LDA gives MnNi2CuN (space group P4/mmm) (remark: not the ground state) a DOS near EF (about ±0.2 eV) of 0.933 states/eV per atom, a spin polarisation in the vicinity of the Fermi level of -14.24 % and a maximum local spin moment of 2.857 μ_B. PBEsol predicts that La3MgN (space group P4/mmm) (on the lattice of La3ZnN) has a room-temperature resistivity of 31.0 uOhm cm. PBEsol predicts that RhPdNi2Ge2 (space group P4mm) has an average volume per atom of 13.0 Å³ per atom. HSE06 gives WZn2Ag (space group P4/mmm) a min. optical phonon freq. at Γ (imag. as negative) of 71.09 cm-1. SCAN predicts that SnSi3CGe3 (space group Pmm2) has a formation enthalpy of 0.20 eV atom⁻¹. PBEsol gives ordered GaP0.25As0.5Sb0.25 (space group P-4m2) a shear sound speed (polycrystalline) of 2.814 km s⁻¹ and a Debye temperature ΘD from the average sound velocity of 325.3 K. Stillinger-Weber (force field) predicts that CdHg3Zn2Se6 (space group Cm) has a bulk modulus B0 of 57 GPa. PET-OMAD-S (machine-learned potential) predicts that K2CdBr2Cl2 (space group C2/m) (-1.5% biaxial strain in the (001) plane) (remark: without LO-TO splitting) has a highest-frequency Γ mode without LO–TO splitting of 223 cm-1.